Relaxed structures from a DFT study of As on Si's site next to Se on Si's site in Si (Fd-3m)

They can include metastable forms and reference structures, such as a clean host or a free molecule. Learned potentials proposed many of the starting structures, and made any amorphous part.

A periodic cell (AsSeSi254, net moment 1 μB), relaxed in r2SCAN:
256
Lattice="-10.8885 10.8885 10.8885 10.8885 -10.8885 10.8885 10.8885 10.8885 -10.8885" pbc="T T T"
Si 9.535 9.515 -9.496
Si 8.161 10.884 -8.162
Si 10.839 8.118 -8.111
Si 14.94 6.813 -6.793
Si 6.799 9.523 -6.801
As 12.233 9.512 -6.789
Si 9.535 12.218 -6.793
Si 16.321 5.453 -5.443
Si 13.555 8.118 -5.396
Si 8.146 8.155 -5.433
Si 10.84 10.833 -5.396
Si 5.442 10.89 -5.442
Si 8.174 13.6 -5.443
Si 14.971 4.081 -4.08
Si 6.791 6.797 -4.075
Si 6.803 12.249 -4.08
Si 4.083 14.972 -4.082
Si 12.226 6.764 -4.041
Si 9.485 9.505 -4.041
Si 10.892 2.717 -2.719
Si 16.334 2.721 -2.72
Si 8.162 5.44 -2.718
Si 13.611 5.422 -2.7
Si 5.438 8.171 -2.719
Si 10.876 8.155 -2.702
Si 2.72 10.89 -2.721
Si 8.144 10.889 -2.7
Si 5.442 13.612 -2.72
Si 2.723 16.335 -2.722
Si 14.973 1.359 -1.359
Si 6.802 4.08 -1.358
Si 4.08 6.812 -1.363
Si 14.971 6.802 -1.359
Si 12.245 9.523 -1.355
Si 9.523 12.249 -1.359
Si 4.08 12.251 -1.359
Si 1.362 14.98 -1.354
Si 12.251 4.069 -1.347
Si 9.518 6.797 -1.347
Si 6.791 9.529 -1.347
Si 2.731 2.793 -0.071
Si 10.89 -0.003 0.001
Si 16.334 -0.002 0.002
Si 8.175 2.725 -0.002
Si 13.613 2.713 0.009
Si 10.892 5.441 0.005
Si 5.446 5.454 -0.002
Si 2.719 8.169 0.001
Si 8.162 8.171 0.005
Si 5.435 10.891 0.009
Si 2.72 13.613 0.002
Si -0.002 16.341 0.011
Si 2.698 19.049 0.004
Si 1.278 1.511 1.212
Si 14.97 -1.362 1.361
Si 6.816 1.366 1.357
Si 12.249 1.357 1.365
Si 17.693 1.359 1.363
Si -1.356 4.078 1.362
Si 4.087 4.094 1.357
Si 9.533 4.085 1.364
Si 14.973 4.082 1.363
Si 1.358 6.807 1.36
Si 6.806 6.812 1.364
Si 12.252 6.806 1.364
Si 4.079 9.527 1.365
Si 9.527 9.53 1.364
Si 1.36 12.249 1.361
Si 6.803 12.251 1.364
Si 4.081 14.972 1.363
Si 1.348 17.702 1.393
Se 3.158 0.436 2.286
Si 5.44 -2.728 2.746
Si 8.171 0.002 2.72
Si 13.612 0.001 2.721
Si -0.006 2.718 2.746
Si 10.89 2.721 2.725
Si 16.334 2.721 2.724
Si 5.515 2.793 2.713
Si -2.72 5.444 2.72
Si 2.724 5.45 2.72
Si 13.612 5.443 2.724
Si 8.198 5.477 2.719
Si -0.002 8.167 2.721
Si 5.443 8.169 2.725
Si 10.9 8.178 2.723
Si 2.723 10.89 2.721
Si 8.164 10.89 2.724
Si -0.002 13.609 2.721
Si 5.442 13.613 2.724
Si 2.717 16.328 2.727
Si 9.526 -4.084 4.082
Si 6.812 -1.361 4.084
Si 12.248 -1.355 4.077
Si 9.528 1.362 4.086
Si 14.97 1.362 4.084
Si -4.076 4.076 4.082
Si 1.36 4.09 4.084
Si 6.853 4.132 4.086
Si 12.25 4.083 4.086
Si -1.362 6.805 4.082
Si 4.083 6.807 4.086
Si 9.547 6.825 4.087
Si -4.084 9.525 4.082
Si 1.367 9.526 4.077
Si 6.805 9.528 4.086
Si -1.361 12.247 4.081
Si 4.083 12.249 4.084
Si 1.356 14.966 4.088
Si -1.403 17.652 4.106
Si 4.232 1.511 4.166
Si 10.886 -5.444 5.443
Si 8.168 -2.724 5.446
Si 13.61 -2.71 5.433
Si 10.888 0.001 5.446
Si 8.168 2.725 5.444
Si 13.61 2.722 5.446
Si -5.44 5.438 5.443
Si -0.002 5.447 5.446
Si 5.447 5.446 5.444
Si 10.889 5.444 5.446
Si -2.723 8.164 5.443
Si 2.723 8.167 5.446
Si 8.166 8.168 5.446
Si 0.011 10.888 5.433
Si 5.444 10.889 5.446
Si -2.726 13.605 5.44
Si 2.723 13.609 5.446
Si 5.44 -0.023 5.45
Si 2.698 2.718 5.45
Si -0.012 16.313 5.456
Si 9.523 -6.806 6.804
Si 6.801 -4.082 6.805
Si 12.245 -4.063 6.786
Si 4.051 -1.373 6.798
Si 9.526 -1.36 6.806
Si 14.968 -1.358 6.805
Si 1.348 1.33 6.798
Si 6.799 1.36 6.8
Si 12.248 1.364 6.809
Si -1.361 4.08 6.805
Si 4.081 4.078 6.8
Si 9.528 4.082 6.809
Si -4.085 6.802 6.804
Si 1.361 6.805 6.806
Si 6.804 6.806 6.809
Si 12.25 6.805 6.806
Si -6.805 9.525 6.804
Si -1.342 9.524 6.786
Si 4.086 9.526 6.809
Si 9.526 9.528 6.806
Si -4.082 12.247 6.799
Si 1.363 12.247 6.805
Si 6.805 12.25 6.806
Si -1.37 14.958 6.814
Si 13.614 -5.412 8.134
Si -2.69 10.892 8.134
Si 10.889 -8.163 8.165
Si 8.164 -5.444 8.167
Si 5.433 -2.723 8.158
Si 10.886 -2.721 8.167
Si 2.717 -0.004 8.172
Si 8.166 0.002 8.164
Si -0.002 2.711 8.158
Si 5.44 2.718 8.162
Si 10.89 2.727 8.173
Si -2.723 5.442 8.167
Si 2.723 5.444 8.164
Si 8.165 5.444 8.169
Si -5.442 8.167 8.165
Si 0.001 8.164 8.167
Si 5.449 8.168 8.173
Si 10.886 8.165 8.164
Si 2.723 10.887 8.168
Si 8.168 10.89 8.167
Si -5.442 13.613 8.157
Si 9.533 -9.528 9.533
Si 6.807 -6.808 9.53
Si 12.247 -6.757 9.479
Si 9.523 -4.082 9.529
Si 6.798 -1.36 9.52
Si 12.247 -1.36 9.528
Si 4.081 1.359 9.528
Si 9.526 1.362 9.528
Si -4.086 4.086 9.53
Si 1.362 4.076 9.52
Si 6.802 4.081 9.525
Si -6.807 6.811 9.533
Si -1.361 6.802 9.529
Si 4.083 6.805 9.528
Si 9.528 6.806 9.531
Si -4.035 9.525 9.479
Si 1.361 9.525 9.528
Si 6.812 9.529 9.535
Si -1.355 12.247 9.526
Si -6.801 12.254 9.517
Si -5.373 10.898 10.817
Si 8.17 -8.17 10.893
Si 5.445 -5.446 10.89
Si 10.889 -5.442 10.886
Si 2.723 -2.724 10.891
Si 8.159 -2.72 10.884
Si -0.002 0.002 10.891
Si 5.442 -0.002 10.887
Si 10.886 0 10.889
Si -2.725 2.724 10.89
Si 2.72 2.721 10.887
Si 8.164 2.721 10.887
Si -5.449 5.448 10.893
Si 0.001 5.438 10.884
Si 5.442 5.442 10.887
Si -2.721 8.167 10.886
Si 2.722 8.165 10.889
Si 8.174 8.165 10.899
Si 10.882 10.865 10.892
Si -6.656 9.445 12.1
Si 6.804 -4.084 12.249
Si 9.524 -1.362 12.247
Si 6.803 1.359 12.248
Si -1.362 4.083 12.249
Si 4.08 4.082 12.248
Si 1.359 6.802 12.247
Si -1.36 9.525 12.249
Si 4.083 -1.362 12.251
Si 1.36 1.362 12.251
Si 9.523 4.081 12.25
Si -4.089 6.811 12.251
Si 6.803 6.802 12.25
Si 5.444 -2.724 13.61
Si 2.723 0.001 13.609
Si 8.164 -0.002 13.609
Si -0.003 2.722 13.61
Si 5.435 2.713 13.608
Si -2.723 5.447 13.609
Si 2.72 5.443 13.609
Si 8.144 5.422 13.61
Si 0 8.165 13.61
Si 5.442 8.165 13.609
Si 4.086 -4.086 14.973
Si 1.367 -1.355 14.973
Si -1.365 1.364 14.973
Si 4.079 1.357 14.972
Si -4.091 4.091 14.971
Si 1.358 4.083 14.971
Si 6.79 4.069 14.97
Si 4.08 6.806 14.969
Si 2.723 -2.724 16.333
Si -0.002 0.001 16.333
Si 5.443 -0.003 16.331
Si -2.729 2.727 16.331
Si 2.719 2.721 16.331
Si 5.438 5.441 16.329
Si 1.358 1.362 17.693
Si 4.08 4.085 17.687
Si 2.724 0.002 19.05
Si 1.36 -1.361 20.409
